Pt-Al compound Pt2Al3 (No. 164), (11-20) slab by r2SCAN → surface energy 1.58 J/m²